Crystal, Method, Energy relative to the starting structure [eV]
"Si: silicon with 3 P added and 4 Si removed, in charge state +1, structure 30b46e", PBEsol, -0.12